First-principles data

| Compound | Space group | measured | Theory | Formation energy [eV atom⁻¹] |
|---|---|---|---|---|
| Co5Ni7 | Cmmm | - | r²SCAN | 0.00 |
| CaCdHfO6Pb | R3 | - | r²SCAN | -2.35 |
| MgNa2O2 | Immm | - | r²SCAN | -1.83 |
| FeGaAlSe4 | P222 | - | r²SCAN | -0.72 |
| CaAl4O7 | C2/c | formation enthalpy -3992.8 kJ/mol, or -3.4485 eV/atom (298 K) | r²SCAN | -3.32 |
| wurtzite manganese(II) oxide | - | MnO (cubic, Fm-3m): formation enthalpy -385.1 kJ/mol (298 K) | r2SCAN+U | -1.97 |
| N5TaTi4 | Immm | - | r²SCAN | -1.78 |
| ZnIn6Al2SnN10 | P1 | - | r²SCAN | -0.38 |
| N6ScTa3 | C2/m | - | r²SCAN | -1.35 |
| Fe7Co2 | P-3m1 | - | r²SCAN | -0.11 |
| BeGeN2 | Pna2_1 | - | r²SCAN | -0.76 |
| Li2ZnF4 | Cmmm | - | r²SCAN | -2.85 |